First-principles data

| Formula | Symmetry | System | Theory | Remark | Result |
|---|---|---|---|---|---|
| HgZnSe2 | Pmn21 | neutral Se vacancy (next to 3 Hg and 1 Zn), 32-atom cell, from the pure elements | r2SCAN | - | ΔEf 1.75 eV |
| LaAuGaAl2 | Imm2 | (100) surface, 4.3 Å film | SCAN+rVV10 | - | calculated Eg 0.00 eV |
| Ti3PN | Cmcm | - | r2SCAN | - | DOS within ~0.2 eV of EF 0.411 states/eV per atom |
| Sr2PdAg | P4/mmm | (110) surface, 10.6 Å film | HSE06 | doubtful: it includes the strain energy of another functional's geometry | specific surface energy 0.49 J/m2 |